Calculated properties

Zn7Ag6(01-12) [R-3m] by r2SCAN meta-GGA → vacuum work function 4.44 eV